Computed values

AlN(10-10) with NH2 and H coadsorbed one per site on all first-layer Al and N atoms respectively, band of the free N-H stretch of hydrogen-bonded NH2 bonded to Al (one mode per cell) at the reacting site before the step N-H* + N-Hf(NH2)3* → (N)2Hf(NH2)2* + NH3 (earlier: HfCl4 binds at N-H and loses Cl as HCl, then NH3 replaces the grafted group's Cl with NH2, releasing HCl (three times)), lateral cell size 0.9 nm²
functional: rev-vdW-DF2
remark: not checked against measurements
infrared band strength per cell for out-of-plane polarisation: 0.0 km/mol

SiO2 on Si0.75Ge0.25(001) coherently strained to Si, Si dangling bond (backed by two Si and one Ge, a model of the Pb1 centre) near the interface, 1.0 Å into the Si0.75Ge0.25 from interface 1, total charge -1, reaction: Si-H → bare Si + H in a nearby bond
functional: r2SCAN + harmonic transition-state theory
remark: one path at one site in one model; the products have a lower arrangement; only H's modes are counted; no tunnelling; the same calculation in HSE06 missed its lab check
H/D KIE for the reverse step at 125 °C: 1.9
H/D KIE for the reverse step at 400 °C: 1.6

α-cristobalite SiO2(101) with 4.9 single silanols per nm², C atom (in C12H31AlN3; bonded to 3 H and C; 1.8 Å above the adsorbate-free surface's top heavy atom; one of 3 alike) of reacted Al(NEt2)3 (turned into C12H31AlN3 (with H from the slab, on O)), coverage 0.61 per nm²
functional: PBEsol ΔSCF on r2SCAN+rVV10 geometries
remark: not checked against measurements; other products may be lower
core-level C 1s binding-energy shift (relative to C bonded to 3 H and C in gaseous Al(NEt2)3): 0.48 eV

clean rutile TiO2(110), ordered monolayer of the amine C18H39N (R-NH2 → RNH2*, R = octadecyl)
functional: r2SCAN+rVV10 on rev-vdW-DF2 geometries
remark: not checked against measurements; sensitive to the slab's thickness; a small difference, which magnifies errors
reaction energy per additional molecule as coverage goes from 2.61 to 3.49 nm⁻² (negative if favourable): -2.3 eV